Simulation summary

α-Ge, migration of the Ar interstitial, path: the lowest for long-range travel, charge 0 by DFT-r2SCAN -> migration barrier 1.27 eV
baddeleyite-type HfO2, vacancy-assisted diffusion of substitutional C on O sites, path: the lowest for long-range travel along one line, charge 0 by DFT-HSE06 (remark: not checked against measurements) -> migration barrier 2.74 eV, migration volume (positive if pressure raises the barrier) 10.2 Å³, slope of the migration barrier with tensile biaxial strain in the (001) plane 75 meV/%, slope of the migration barrier with tensile strain under uniaxial stress along [100] -210 meV/%
fcc Au, vacancy-assisted diffusion of substitutional Pt on Au sites, path: the lowest for long-range travel by DFT-r2SCAN -> migration barrier 1.07 eV
NiAl (space group Pm-3m), Zn diffusion by exchange with a vacancy, substitutional on the Al site, paired with V_Al by RPBE on r2SCAN geometries (remark: not checked against measurements; an upper bound; activation energies built on it missed their lab check) -> migration barrier (in all three dimensions) 1.80 eV, top of the highest hop in which the guest moves (above the lowest guest-vacancy pair) 1.58 eV